DFT results

Sr2NiSn6 intermetallic (Amm2, No. 38) by DFT (r2SCAN) => volume 28.1 Å³/atom